Computed values

When SnZn2GeO6 (#146) (-1.5% uniaxial strain along [0001]) is calculated with HSE06@PBE, the computed energy gap is 3.30 eV.
When ordered AlP0.5As0.5 (#156) (+3.6% biaxial strain in the (0001) plane, other dimensions held) is calculated with r²SCAN+D3(BJ), the computed energy gap is 1.98 eV.
We ran HSE06@PBE on YGaAl2N4 (C2/m) (+1% uniaxial strain along [100], other dimensions held) and found that its computed energy gap is 3.08 eV.
When AuPdLi2 (#225) is calculated with PBEsol+SOC, the computed energy gap is 0.00 eV.